Task: estimate the transition-state theory on ωB97M-V//r2SCAN+rVV10 result for the reaction Ru(tmm)(CO)3 → Ru(tmm)(CO)2* + CO (Ru(tmm)(CO)3 = tricarbonyl(trimethylenemethane)ruthenium) at a full inhibitor layer of (dimethylamino)trimethylsilane (bound by SiMe3(NMe2) + H* → SiC3H9* + C2H7N; 2.8 per nm²), less one molecule per cell, on ZnO(0001) (wurtzite, hydroxylated, bridging OH 5.6/nm²) (lateral cell area 1.44 nm², under 10 Pa of gas) (remark: not checked against measurements; from a constrained structure, not a true saddle; the polar slab has an unscreened field; with estimated vibrations).
Answer: base-10 logarithm of the per-site net rate in s⁻¹ at 150 °C, assuming no competing reactions -12.4, base-10 logarithm of the per-site net rate in s⁻¹ at 250 °C, assuming no competing reactions -10.3 and base-10 logarithm of the per-site net rate in s⁻¹ at 350 °C, assuming no competing reactions -8.8

Q: What does rev-vdW-DF2//r2SCAN+rVV10 give for the reaction Al(iBu)3 → Al(iBu)2* + iBu* (Al(iBu)3 = triisobutylaluminium) at a full inhibitor layer of (dimethylamino)trimethylsilane (bound by SiMe3(NMe2) → SiC5H14N* + ½ H2; 1.9 per nm²), less one molecule per cell, on bare ruthenium(0001) (slab cell with a surface area of 1.57 nm²) (remark: not checked against measurements)?
A: The ΔEr for forming the adsorbed products from the non-interacting reactants is -2.38 eV.

Task: estimate the r2SCAN+rVV10 result for the reaction C8H11O3Si* + H* → C8H12O3Si at a full inhibitor layer of trimethoxy(phenyl)silane (bound by SiPh(OMe)3 + H* → SiC8H11O2* + CH4O; 2.5 per nm²) on amorphous HfO2 with 6.7 OH per nm² (1.19 nm² cell) (remark: an unconfirmed saddle; one patch of a glass that a learned potential made).
Answer: dTS(H–O) of the bond formed in the reaction 1.57 Å, dTS(O–H) of the bond cleaved in the reaction 1.02 Å, shorter of the two scissile oxygen–hafnium bond distances at the transition state 2.78 Å, longer of the two scissile O–Hf bond lengths in the TS geometry 3.28 Å and lower bound on the saddle-point imaginary frequency 26 cm⁻¹

Task: estimate the transition-state theory on r2SCAN+rVV10 result for the reaction [C6H6N]* + Ru(EtCp)2 → EtCp* + [C6H6N]Ru(EtCp) (Ru(EtCp)2 = bis(ethylcyclopentadienyl)ruthenium) at a full inhibitor layer of aniline (bound by aniline → C6H6N* + ½ H2; 4.3 per nm²) on bare (110) face of NiAl (lateral cell area 0.92 nm², under 10 Pa of gas) (remark: not checked against measurements; a structure isn't fully relaxed; a surface atom is drawn up, over an unknown barrier; from a constrained structure, not a true saddle; the final products' energy is unknown; with estimated vibrations).
Answer: base-10 logarithm of the per-site net rate in s⁻¹ at 150 °C, assuming no competing reactions -58.1, base-10 logarithm of the per-site net rate in s⁻¹ at 250 °C, assuming no competing reactions -47.1 and base-10 logarithm of the per-site net rate in s⁻¹ at 350 °C, assuming no competing reactions -39.5

Task: estimate the transition-state theory on optB88-vdW//r2SCAN+rVV10 result for the reaction C11H26NSi* + H2O → C11H27NOSi + H* at a full inhibitor layer of (dimethylamino)dimethyl(octyl)silane (bound by SiMe2(nOct)(NMe2) → SiC11H26N* + CH3*; 1.3 per nm²) on bare tungsten(110) (lateral cell area 1.48 nm², under 10 Pa of gas) (remark: r2SCAN+rVV10 missed its lab check on layers' densities and losses; the reference surface relaxed to a lower form).
Answer: activation energy from the local Arrhenius slope for gaseous product desorption at 250 °C 2.10 eV and decadic logarithm of the rate constant for release of the gaseous product from the surface in s⁻¹ at 250 °C 1.5

Task: estimate the optB88-vdW//r2SCAN+rVV10 result for the reaction [C6H6N]* + TiI4 → I* + [C6H6N]TiI3* at a full inhibitor layer of aniline (bound by aniline → C6H6N* + ½ H2; 4.5 per nm²) on bare (100) face of TiN (slab cell with a surface area of 1.78 nm²) (remark: not checked against measurements; a product has no bond to the surface, and might desorb; other bonds change too).
Answer: ΔEr for forming the adsorbed products from the non-interacting reactants 0.00 eV

Task: estimate the transition-state theory on r2SCAN+rVV10 result for the reaction [C4H9O3P]H* + Hf(OtBu)4 → [C4H9O3P]Hf(OtBu)3* + tBuOH (Hf(OtBu)4 = tetrakis(tert-butoxo)hafnium) at a full inhibitor layer of butylphosphonic acid (bound by BuPO3H2 → PC4H10O3* + ½ H2; 5.4 per nm²), less one molecule per cell, on bare copper(111) (lateral cell area 1.48 nm², under 10 Pa of gas) (remark: not checked against measurements; a chelated product may be lower; a product has no bond to the surface, and might desorb; the reference layer relaxed to a lower form; the separated products may be too high; with estimated vibrations).
Answer: log10 of the product desorption prefactor in s⁻¹ (250 °C) 17.2 and decadic logarithm of the rate constant for release of the gaseous product from the surface in s⁻¹ at 250 °C 11.4

Task: estimate the transition-state theory on HSE06-D3(BJ)//r2SCAN+rVV10 result for H2 adsorbed on β-Si3N4(0001) with 6.0 OH and 6.0 NH per nm², carrying the product of O-H* + Mo(NMe2)4 → O-Mo(NMe2)3* + HNMe2 (lateral cell area 1.50 nm², under 10 Pa of gas) (remark: not checked against measurements; a bond of the adsorbed molecule is much longer than in the gas; the precursor's own reaction is doubtful; the slab has a lower form).
Answer: common logarithm of the fraction of sites occupied by the intact molecule at equilibrium at 250 °C, disregarding reactions -13.9

Task: estimate the r2SCAN+rVV10 result for the reaction Hf(NMe2)4 → C8H23HfN4* + H* (by C-H scission; Hf(NMe2)4 = tetrakis(dimethylamido)hafnium) at a full inhibitor layer of aniline (bound by aniline → aniline*; 1.3 per nm²), less one molecule per cell, on bare iridium(111) (slab cell with a surface area of 1.59 nm²).
Answer: q_Bader of the reacting Ir atom at the transition state 0.00 e, q_Bader of the reacting C atom at the transition state 0.26 e and q_Bader of the reacting H atom at the transition state 0.04 e

Q: What does transition-state theory on rev-vdW-DF2//r2SCAN+rVV10 give for the reaction Mo(CO)5* + H2 → Mo(CO)5(H2) (which leaves the surface) on methylated amorphous SiO2 (a model of SiOCH), with 2.8 Si-CH3 and 1.4 OH per nm², carrying the product of Mo(CO)6 → Mo(CO)5* + CO (1.45 nm² cell, gas at 10 Pa) (remark: not checked against measurements; one patch of a glass that a learned potential made; the slab may have a lower form)?
A: The base-10 logarithm of the per-site net rate in s⁻¹ at 150 °C, assuming no competing reactions is -0.9, the base-10 logarithm of the per-site net rate in s⁻¹ at 250 °C, assuming no competing reactions is 0.1, the base-10 logarithm of the per-site net rate in s⁻¹ at 350 °C, assuming no competing reactions is 0.7 and the base-10 logarithm of the per-site net rate in s⁻¹ at 450 °C, assuming no competing reactions is 1.2.

Q: What does transition-state theory on r2SCAN+rVV10 give for the reaction Mo(cht)(CO)3 → C10H7MoO3* + H* (by C-H scission; Mo(cht)(CO)3 = tricarbonyl(cycloheptatriene)molybdenum) on amorphous WO3 surface bearing 4.1 OH groups per square nanometer, a model of the native oxide on W metal (lateral cell area 1.46 nm², under 10 Pa of gas) (remark: this method missed its lab check on sticking probabilities; a higher saddle may lie on the way; an unconfirmed saddle; an upper limit; one patch of a glass that a learned potential made; other bonds change too; the product can fall back, so it assumes a further step that takes 1 s; with estimated vibrations)?
A: The base-10 logarithm of the per-site net rate in s⁻¹ at 150 °C, assuming no competing reactions is -20.8, the base-10 logarithm of the per-site net rate in s⁻¹ at 250 °C, assuming no competing reactions is -19.8, the base-10 logarithm of the per-site net rate in s⁻¹ at 350 °C, assuming no competing reactions is -19.1 and the base-10 logarithm of the per-site net rate in s⁻¹ at 450 °C, assuming no competing reactions is -18.6.

Q: What does transition-state theory on r2SCAN+rVV10 give for the reaction O-H* + WCl5 → O-WCl4* + HCl at a full inhibitor layer of bis(dimethylamino)dimethylsilane (bound by SiMe2(NMe2)2 + H* → SiC4H12N* + C2H7N; 1.8 per nm²) on a-Al2O3 with a surface OH coverage of 7.2 per nm² (lateral cell area 1.11 nm², under 10 Pa of gas) (remark: not checked against measurements; from a constrained structure, not a true saddle; one patch of a glass that a learned potential made; the slab has a lower form; the top may be a constrained point on the way into the layer; with estimated vibrations)?
A: The base-10 logarithm of the per-site net rate in s⁻¹ at 250 °C, assuming no competing reactions is 1.2, the base-10 logarithm of the per-site net rate in s⁻¹ at 400 °C, assuming no competing reactions is 0.7 and the base-10 logarithm of the per-site net rate in s⁻¹ at 550 °C, assuming no competing reactions is 0.5.

Task: estimate the transition-state theory on r2SCAN+rVV10 result for the reaction Ru(cymene)(chd·H)* + H2 → Ru(chd·H)(H2)* + cymene (with the co-reactant's H-H bond parted) on AlN(0001), with NH2 on three in four of the top Al atoms and NH3 on the rest, carrying the product of N-H* + Ru(cymene)(chd) → N-Ru(cymene)(chd·H)* (lateral cell area 1.00 nm², under 10 Pa of gas) (remark: not checked against measurements; a lower path may exist; crowded by its periodic images; the ligand could probably leave far faster unaided; the polar slab has an unscreened field; the precursor's own reaction is doubtful; the reference surface relaxed to a lower form).
Answer: base-10 logarithm of the per-site net rate in s⁻¹ at 150 °C, assuming no competing reactions 3.4, base-10 logarithm of the per-site net rate in s⁻¹ at 250 °C, assuming no competing reactions 3.7, base-10 logarithm of the per-site net rate in s⁻¹ at 350 °C, assuming no competing reactions 3.9 and base-10 logarithm of the per-site net rate in s⁻¹ at 450 °C, assuming no competing reactions 4.1

Q: What does optB88-vdW//r2SCAN+rVV10 give for bis(ethylcyclopentadienyl)ruthenium adsorbed on a full inhibitor layer of pyridine (bound by pyridine → C5H4N* + H*; 2.0 per nm²) on Mo native oxide, modeled as a-MoO3 with 4.1 OH/nm² (slab cell with a surface area of 1.46 nm²) (remark: not checked against measurements; a structure isn't fully relaxed; one patch of a glass that a learned potential made)?
A: The non-dissociative adsorption energy (negative if bound) is -1.34 eV.

Q: What does optB88-vdW//r2SCAN+rVV10 give for the reaction Mo(C6H6)2 → Mo(C6H6)* + C6H6* on bare TaN(100), cubic phase, distorted (slab cell with a surface area of 1.54 nm²) (remark: r2SCAN+rVV10 missed its lab check on barriers; a lower, reacted state exists; a structure isn't fully relaxed; from a constrained structure, not a true saddle; its electronic state is in doubt; the ideal slab's distortion is peculiar to this cell)?
A: The energy barrier with respect to the adsorbed state is -0.17 eV.

Q: What does optB88-vdW//r2SCAN+rVV10 give for H2 adsorbed on a full inhibitor layer of acetylacetone (enol) (bound by Hacac → C5H7O2* + ½ H2; 2.7 per nm²) on bare cobalt(0001) (slab cell with a surface area of 1.47 nm²) (remark: r2SCAN+rVV10 missed its lab check on layers' densities and losses)?
A: The non-dissociative adsorption energy (negative if bound) is -0.11 eV.

Task: estimate the r2SCAN+rVV10 result for the reaction MoO2Cl2 → MoO2Cl* + Cl* on 2×1-reconstructed Ge(100) with both atoms of each dimer terminated by one H apiece (slab cell with a surface area of 1.28 nm²) (remark: not checked against measurements).
Answer: ΔE, separated reactants → adsorbed products, annealed surface 0.06 eV

Task: estimate the rev-vdW-DF2//r2SCAN+rVV10 result for the reaction O-H* + Ru(tmm)(CO)3 → O-Ru(CO)3(tmm·H)* (Ru(tmm)(CO)3 = tricarbonyl(trimethylenemethane)ruthenium) on hydroxylated rutile SnO2(110) with terminal and bridging OH at 4.7 and 4.7 per nm² respectively (slab cell with a surface area of 1.29 nm²) (remark: not checked against measurements; other bonds change too; sensitive to the slab's thickness).
Answer: ΔEr for forming the adsorbed products from the non-interacting reactants -0.14 eV

Task: estimate the transition-state theory on optB88-vdW//r2SCAN+rVV10 result for the reaction N-H* + Ru(EtCp)2 → N-Ru(EtCp)* + EtCpH (Ru(EtCp)2 = bis(ethylcyclopentadienyl)ruthenium) at a full inhibitor layer of (dimethylamino)trimethylsilane (bound by SiMe3(NMe2) + H* → SiC3H9* + C2H7N; 2.5 per nm²), less one molecule per cell, on a-Si2N2O surface with 1.7 NH2 nm⁻², 3.4 OH nm⁻² and 3.4 NH nm⁻² (lateral cell area 1.18 nm², under 10 Pa of gas) (remark: not checked against measurements; its edge-sharing tetrahedra may be unusually reactive; one patch of a glass that a learned potential made; the slab has a lower form; with estimated vibrations).
Answer: base-10 logarithm of the per-site net rate in s⁻¹ at 150 °C, assuming no competing reactions -21.8, base-10 logarithm of the per-site net rate in s⁻¹ at 250 °C, assuming no competing reactions -17.7 and base-10 logarithm of the per-site net rate in s⁻¹ at 350 °C, assuming no competing reactions -15.1

Q: What does r2SCAN+rVV10 give for the reaction MoCl5 → MoCl4* + Cl* at a full inhibitor layer of 3-hexyne (bound by hexyne → C6H10*; 0.6 per nm²) on disordered RuO2 layer on Ru(0001), with 3.8 OH per nm² (a model of ruthenium's native oxide) (slab cell with a surface area of 1.57 nm²) (remark: not checked against measurements; from a constrained structure, not a true saddle; its electronic state is in doubt; one patch of a glass that a learned potential made)?
A: The energy barrier with respect to the adsorbed state is 0.25 eV.

Task: estimate the HSE06-D3(BJ)//r2SCAN+rVV10 result for the reaction Ru(EtCp)* + H2 → RuH* + EtCpH on Cu2O(100) with 5.6 bridging OH per nm² (a model of copper's native oxide), carrying the product of O-H* + Ru(EtCp)(NC4H4) → O-Ru(EtCp)* + pyrrole (slab cell with a surface area of 1.43 nm²) (remark: not checked against measurements; a spin crossing wasn't calculated; the precursor's own reaction is doubtful).
Answer: energy barrier with respect to the adsorbed state 1.25 eV, TS energy relative to separated reactants 1.11 eV and maximum activation energy from any minimum along the reaction path 1.03 eV

Task: estimate the HSE06-D3(BJ)//r2SCAN+rVV10 result for the reaction Ge-H* + MoO2Cl2 → Ge-Cl* + MoHO2Cl on dimerized (100) face of Si0.5Ge0.5 (2×1 reconstruction, every dimer atom singly H-terminated) (slab cell with a surface area of 1.22 nm²) (remark: r2SCAN+rVV10 missed its lab check on barriers; one random arrangement of the alloy).
Answer: energy barrier with respect to the adsorbed state 0.86 eV and TS energy relative to separated reactants 0.19 eV